Simulation summary

Crystal & Symmetry & Theory & Result \\
\hline
tetragonal RbCd$_{2}$Bi$_{2}$ & I4/mmm & r2SCAN+rVV10 & width of the clear window above the lowest plasmon 0.56 eV; width of the hyperbolic range of photon energy 0.00 eV; chroma C* 7; lightness L* 69; redness a* -3; yellowness b* -6 \\
B2 YRh & Pm-3m & r2SCAN & width of the clear window above the lowest plasmon 0.01 eV; width of the hyperbolic range of photon energy 0.00 eV; chroma C* 16; lightness L* 71; redness a* 8; yellowness b* 14 \\
tetragonal Na$_{2}$MgP & P4/nmm & r2SCAN+rVV10 & width of the clear window above the lowest plasmon 0.20 eV; width of the hyperbolic range of photon energy 0.90 eV; chroma C* 6; lightness L* 61; redness a* -6; yellowness b* 2 \\
rhombohedral HfBBr & R3m & r2SCAN+rVV10 & width of the clear window above the lowest plasmon 0.18 eV; width of the hyperbolic range of photon energy 0.17 eV; chroma C* 12; lightness L* 71; redness a* -6; yellowness b* 10 \\
CsTlI3 & Cm & r2SCAN+rVV10 & width of the clear window above the lowest plasmon 1.50 eV; width of the hyperbolic range of photon energy 2.22 eV; chroma C* 38; lightness L* 65; redness a* -7; yellowness b* 37 \\
trigonal HfBO & P$\bar{3}$m1 & r2SCAN+rVV10 & width of the clear window above the lowest plasmon 0.08 eV; width of the hyperbolic range of photon energy 0.70 eV; chroma C* 8; lightness L* 59; redness a* 1; yellowness b* -7 \\
CaY2Te3 & C2/m & r2SCAN+rVV10 & width of the clear window above the lowest plasmon 0.00 eV; width of the hyperbolic range of photon energy 0.00 eV; chroma C* 16; lightness L* 39; redness a* 9; yellowness b* -13 \\
rhombohedral PdAlO$_{2}$ & R$\bar{3}$m & r2SCAN & width of the clear window above the lowest plasmon 0.32 eV; width of the hyperbolic range of photon energy 1.05 eV; chroma C* 6; lightness L* 61; redness a* 6; yellowness b* -1 \\
orthorhombic Na$_{2}$Au & Cmcm & r2SCAN & width of the clear window above the lowest plasmon 0.00 eV; width of the hyperbolic range of photon energy 0.29 eV; chroma C* 7; lightness L* 83; redness a* -2; yellowness b* 7 \\
Lu4Se5 & I4/m & r2SCAN & width of the clear window above the lowest plasmon 0.65 eV; width of the hyperbolic range of photon energy 0.00 eV; chroma C* 22; lightness L* 37; redness a* 2; yellowness b* -22 \\
MoReO4F2 & P4/mmm & r2SCAN+rVV10 & width of the clear window above the lowest plasmon 0.46 eV; width of the hyperbolic range of photon energy 0.97 eV; chroma C* 27; lightness L* 83; redness a* -10; yellowness b* 25 \\
tetragonal Cs$_{2}$AgCl$_{4}$ & I4/mmm & r2SCAN & width of the clear window above the lowest plasmon 0.19 eV; width of the hyperbolic range of photon energy 0.92 eV; chroma C* 24; lightness L* 29; redness a* 12; yellowness b* -21 \\
hexagonal ZrI$_{3}$ & P6$_{3}$/mcm & r2SCAN+rVV10 & width of the clear window above the lowest plasmon 1.43 eV; width of the hyperbolic range of photon energy 1.13 eV; chroma C* 12; lightness L* 49; redness a* 1; yellowness b* -12 \\
orthorhombic PdCl$_{3}$ & Immm & r2SCAN+rVV10 & width of the clear window above the lowest plasmon 2.64 eV; width of the hyperbolic range of photon energy 1.65 eV; chroma C* 8; lightness L* 72; redness a* 6; yellowness b* 4 \\
LiHg3 & P63/mmc & r2SCAN & width of the clear window above the lowest plasmon 0.00 eV; width of the hyperbolic range of photon energy 0.00 eV; lightness L* 90 \\
Ca2TaON2 & P-3m1 & r2SCAN+rVV10 & width of the clear window above the lowest plasmon 0.00 eV; width of the hyperbolic range of photon energy 1.08 eV; chroma C* 7; lightness L* 58; redness a* -6; yellowness b* -4 \\
YTeSe & Cmcm & r2SCAN+rVV10 & width of the clear window above the lowest plasmon 0.00 eV; width of the hyperbolic range of photon energy 1.80 eV; chroma C* 11; lightness L* 63; redness a* 10; yellowness b* 5 \\
orthorhombic PbW$_{2}$O$_{2}$Cl$_{6}$ & Immm & r2SCAN+rVV10 & width of the clear window above the lowest plasmon 1.50 eV; width of the hyperbolic range of photon energy 1.61 eV; chroma C* 15; lightness L* 48; redness a* 14; yellowness b* 5 \\
tetragonal Y$_{2}$BiTh$_{2}$O$_{6}$ & I4/mmm & r2SCAN & width of the clear window above the lowest plasmon 1.00 eV; width of the hyperbolic range of photon energy 1.47 eV; chroma C* 17; lightness L* 38; redness a* 1; yellowness b* -17 \\
monoclinic LiCuS$_{4}$ & P2/m & r2SCAN & width of the clear window above the lowest plasmon 0.28 eV; width of the hyperbolic range of photon energy 0.40 eV; chroma C* 28; lightness L* 60; redness a* 6; yellowness b* 28 \\
hexagonal MgPdSb & P6$_{3}$mc & r2SCAN & width of the clear window above the lowest plasmon 0.00 eV; width of the hyperbolic range of photon energy 0.00 eV; chroma C* 29; lightness L* 55; redness a* 16; yellowness b* -24 \\
Li2AuZn & F-43m & r2SCAN & width of the clear window above the lowest plasmon 0.00 eV; width of the hyperbolic range of photon energy 0.00 eV; chroma C* 10; lightness L* 94; redness a* -1; yellowness b* 10 \\
cubic MgTi$_{3}$N$_{4}$ & Pm$\bar{3}$m & r2SCAN & width of the clear window above the lowest plasmon 0.00 eV; width of the hyperbolic range of photon energy 0.00 eV; chroma C* 19; lightness L* 51; redness a* -4; yellowness b* -18 \\
monoclinic Hg$_{3}$TaClF$_{5}$ & Cm & r2SCAN+rVV10 & width of the clear window above the lowest plasmon 1.38 eV; width of the hyperbolic range of photon energy 3.42 eV; chroma C* 5; lightness L* 73; redness a* 2; yellowness b* 5 \\